Simulation summary

A nanosheet of Cd2FeO6 was studied in vdW-DF-cx, where its theoretical VBM–CBM gap equals 0.00 eV. Within DFT-r2SCAN, ZnSnO2 (space group Imma) is found to have a maximum distance from Sn to its first-shell neighbors of 2.216 angstrom.